According to r²SCAN with half a core hole, an O atom (neighbours Ga at 1.87 Å (which has 6 O), In at 2.08 Å (6 O), In at 2.12 Å (5 O); 3.84 Å from the defect) at an O vacancy (charge +2; the missing O was bonded to 2 In and 2 Zn; nearest metals In at 1.8 Å, Zn at 2.0 Å, Zn at 2.3 Å, In at 3.0 Å and Ga at 3.3 Å) in In-Ga-Zn oxide (amorphous, 2:3:1 metal atomic ratio) (spectral broadening 1 eV, measured ZnO peak used as the energy calibration standard) (remark: such values missed their lab check; a learned potential made the glass) has an O K-edge XAS peak position (5th of 5 peaks) of 546.1 eV.
According to DFT-HSE06, the Al(La)–V(O) center in hexagonal lanthanum(III) oxide in P3̄m1, No. 164 (charge +1, spin 1/2, on the O site with 6 La at a mean 2.73 Å, about Cs symmetry, nucleus: La with 6 O at 2.34 to 2.77 Å, 3.89 Å from the atom with the most spin, mean of 2 alike) (remark: the isotropic part lacks core polarization) has a smallest-magnitude principal value of the HFC tensor A(¹³⁹La) of 166 MHz, a middle eigenvalue of the ¹³⁹La hyperfine interaction tensor (ordered by absolute value) of 166 MHz and a largest-magnitude principal value of the ¹³⁹La hyperfine tensor of 238 MHz.
According to r²SCAN ΔSCF on r²SCAN+rVV10 geometries, a Si atom (in C8H20N2Si; bonded to 2 N, and to 2 Ir of the surface) of reacted SiH2(NEt2)2 (split into C8H20N2Si (on Ir) and 2 × H (on Ir)) on bare Ir(111) surface (areal coverage of 0.63 per square nanometer) (remark: not checked against measurements; other products may be lower) has a core-level Si 2p3/2 binding-energy shift (relative to Si bonded to 2 H and 2 N in gaseous SiH2(NEt2)2, after adding the adsorbate-free surface's work function) of -0.27 eV, an initial-state part of the Si 2p3/2 shift (relative to Si bonded to 2 H and 2 N in gaseous SiH2(NEt2)2, after adding the adsorbate-free surface's work function) of 2.56 eV and a final-state (screening) part of the Si 2p3/2 shift (relative to Si bonded to 2 H and 2 N in gaseous SiH2(NEt2)2, after adding the adsorbate-free surface's work function) of -2.83 eV.
According to r²SCAN ΔSCF on r²SCAN+rVV10 geometries, a Cl atom (bonded to Si; one of 2 alike) of intact adsorbed SiMeCl3 on O(2×2)/Ru(0001) surface with hcp-site O at 1/4 ML coverage (areal coverage of 0.99 per square nanometer) (remark: its lab check passed, but had no case like this; at best metastable, as a reacted form is lower; the hole is probably overscreened in this small cell; a charge-transfer final state, so the main line may lie higher) has a Cl 2p3/2 binding energy (referenced to the Fermi level, calibrated to one measured line) of 200.49 eV.